Simulation summary

We ran MACE-MPA-0+D3(BJ) (machine-learned potential) on a free-standing 2D crystal of SnSSe (+2.4% uniaxial strain along the shortest lattice vector) and found that its elastic strain energy is 3.969 meV atom⁻¹ and its uniaxial stress (tension positive) is 1.279 N/m.

When ordered NbAs<sub>0.5</sub>P<sub>0.5</sub> in Imm2 (biaxial ε<sub>∥</sub> = +0.5%, (001) plane) is calculated with GGA-PBE, the elastic strain energy is 0.787 meV atom⁻¹ and the average in-plane stress (tensile positive) is 1.649 GPa.

We ran GGA-PBE on BaSb<sub>2</sub> in P2<sub>1</sub>/m (-3% strain applied along the [010] axis) and found that its elastic strain energy is 4.866 meV atom⁻¹ and its σ (uniaxial, tension positive) is -1.363 GPa.

We ran r2SCAN+D3(BJ) on Se<sub>3</sub>Cl<sub>2</sub> in P2<sub>1</sub>/c (+2.4% strain applied along the [100] axis) and found that its elastic strain energy is 0.782 meV atom⁻¹ and its σ (uniaxial, tension positive) is 0.477 GPa.

When willemite-II Si3N4 in I-43d (+3% biaxial strain in the (111) plane, other dimensions held) is calculated with BLYP, the elastic strain energy is 31.66 meV atom⁻¹ and the average in-plane stress (tensile positive) is 15.63 GPa.

We ran MACE-MPA-0 (machine-learned potential) on Sr2TiNbO6 in P4/mmm (+1.6% uniaxial strain along [100], other dimensions held) and found that its elastic strain energy is 3.207 meV atom⁻¹ and its σ (uniaxial, tension positive) is 4.800 GPa.

When a free-standing 2D crystal of Mo<sub>2</sub>W<sub>2</sub>S<sub>5</sub>Se<sub>3</sub> (+3.6% in-plane uniaxial strain perpendicular to the shortest lattice vector, other dimensions fixed) is calculated with PET-MAD-S 1.6+D3(BJ) (machine-learned potential), the elastic strain energy is 15.71 meV atom⁻¹ and the uniaxial stress (tension positive) is 4.505 N/m.

We ran SevenNet-l3i5+D3(BJ) (machine-learned potential) on a free-standing 2D crystal of PtSnS<sub>4</sub> (strained +1.2% along both in-plane axes) and found that its elastic strain energy is 2.726 meV atom⁻¹ and its average in-plane stress (tensile positive) is 0.968 N/m.

When Ga3AlO6 in Cm (+1.5% shear strain between [100] and [010]) is calculated with PET-OMAD-S (machine-learned potential), the elastic strain energy is 0.725 meV atom⁻¹ and the τ is 1.506 GPa.

When MoTi<sub>4</sub>N<sub>5</sub> in C2/m (biaxial ε<sub>∥</sub> = -1%, (001) plane) is calculated with GFN1-xTB (tight binding), the elastic strain energy is 1.983 meV atom⁻¹ and the average in-plane stress (tensile positive) is -3.359 GPa.

When SnZrPb<sub>2</sub>O<sub>6</sub> in Cm (biaxial ε<sub>∥</sub> = -1.2%, (001) plane) is calculated with SevenNet-0+D3(BJ) (machine-learned potential), the elastic strain energy is 2.755 meV atom⁻¹ and the average in-plane stress (tensile positive) is -2.444 GPa.

We ran MACE-MPA-0 (machine-learned potential) on Ti<sub>3</sub>TaSi<sub>2</sub>Ge<sub>2</sub> in Pmmm (+3% strain applied along the [010] axis) and found that its elastic strain energy is 6.143 meV atom⁻¹ and its σ (uniaxial, tension positive) is 4.348 GPa.

When rutile titania (+3% strain applied along the [110] axis) is calculated with Buckingham (force field), the elastic strain energy is 11.85 meV atom⁻¹ and the σ (uniaxial, tension positive) is 12.10 GPa.

We ran PET-MAD-S 1.6 (machine-learned potential) on V<sub>6</sub>CN<sub>5</sub> in P2/m (biaxial ε<sub>∥</sub> = +1%, (001) plane) and found that its elastic strain energy is 1.978 meV atom⁻¹ and its average in-plane stress (tensile positive) is 3.588 GPa.

When ordered AlAs<sub>0.5</sub>Sb<sub>0.5</sub> in R3m (biaxial ε<sub>∥</sub> = -1%, (11-20) plane) is calculated with r2SCAN+rVV10, the elastic strain energy is 2.314 meV atom⁻¹ and the average in-plane stress (tensile positive) is -1.402 GPa.

We ran PBE+D3 on cadmium metastannate in R32 ((11-20) plane strained biaxially by +3%, remaining dimensions unchanged) and found that its elastic strain energy is 20.70 meV atom⁻¹ and its average in-plane stress (tensile positive) is 7.600 GPa.

When BiSb<sub>3</sub>Se<sub>2</sub>Te<sub>4</sub> in Cm (biaxial ε<sub>∥</sub> = +1.6%, (001) plane) is calculated with GGA-PBEsol, the elastic strain energy is 2.511 meV atom⁻¹ and the average in-plane stress (tensile positive) is 0.810 GPa.

When ordered Hf<sub>0.5</sub>Zr<sub>0.5</sub>O<sub>2</sub> in P-4m2 (shear strain of +4.5% between the [001] and [110] directions) is calculated with GGA-PBE, the elastic strain energy is 0.630 meV atom⁻¹ and the τ is 0.476 GPa.

When In2AlAs3 in I-4m2 (-2.4% biaxial strain in the (110) plane) is calculated with r²SCAN, the elastic strain energy is 9.200 meV atom⁻¹ and the average in-plane stress (tensile positive) is -2.364 GPa.

When ordered GaP<sub>0.5</sub>As<sub>0.5</sub> in P3m1 (+1.6% strain applied along the [0001] axis) is calculated with GFN1-xTB (tight binding), the elastic strain energy is 2.189 meV atom⁻¹ and the σ (uniaxial, tension positive) is 1.866 GPa.

We ran SevenNet-0 (machine-learned potential) on NiTiSi<sub>4</sub> in R-3m (-1.5% strain applied along the [1-100] axis) and found that its elastic strain energy is 0.707 meV atom⁻¹ and its σ (uniaxial, tension positive) is -0.985 GPa.

When Ga<sub>4</sub>ZnCdO<sub>8</sub> in F-43m ((110) plane strained biaxially by -3.6%, remaining dimensions unchanged) is calculated with SevenNet-l3i5 (machine-learned potential), the elastic strain energy is 37.43 meV atom⁻¹ and the average in-plane stress (tensile positive) is -15.78 GPa.

We ran PET-OMAD-S (machine-learned potential) on ordered Ta<sub>0.2</sub>Nb<sub>0.8</sub>C in R-3m (biaxial ε<sub>∥</sub> = +3%, (0001) plane) and found that its elastic strain energy is 24.22 meV atom⁻¹ and its average in-plane stress (tensile positive) is 11.79 GPa.

When monostrontium ruthenate in Pnma (ε = -3% along [001], all other strain components zero) is calculated with SevenNet-l3i5 (machine-learned potential), the elastic strain energy is 8.197 meV atom⁻¹ and the σ (uniaxial, tension positive) is -6.922 GPa.